First-principles data

* La₂Sr (space group I4/mmm, tetragonal): DFT-PBEsol density of states within about 0.2 eV of the Fermi level 1.147 states/eV per atom, mean Fermi velocity 2.896 10⁵ m/s, shear modulus (Hill average) 13.08 GPa, Young's modulus (Hill average) 32.50 GPa, elastic constant C11 46.59 GPa, elastic constant C12 -0.92 GPa
* Cd₄NiPd₂ (space group I4/mmm, tetragonal): DFT-r2SCAN volume 17.0 Å³ per atom